r²SCAN run on In6WO12 (R-3), +1.2% uniaxial strain along [0001] finished: mean transverse strain ε_trans = -0.393 %
r²SCAN run on hexagonal iron germanide (P6/mmm, #191), -1.5% [0001] uniaxial strain finished: mean transverse strain ε_trans = 0.230 %
r²SCAN run on In₇P₂As₃Sb₂ (R3m, #160), +1.5% [0001] uniaxial strain finished: mean transverse strain ε_trans = -0.333 %
HSE run on Ga₂TeSe₄ (I4/m, #87), +1% [001] uniaxial strain finished: mean transverse strain ε_trans = -0.310 %
r²SCAN run on Mg2RhCuO6 (R3), +1% uniaxial strain along [11-20] finished: mean transverse strain ε_trans = -0.331 %
HSE run on BaCaAg₂As₂ (P3̄m1, #164), +1.5% [112̄0] uniaxial strain finished: mean transverse strain ε_trans = -0.415 %
HSE run on Ac2HfN2S2 (I4/mmm), +3% uniaxial strain along [001] finished: mean transverse strain ε_trans = -0.324 %
GGA-PBEsol run on WZ aluminum arsenide, +1% [0001] uniaxial strain finished: mean transverse strain ε_trans = -0.199 %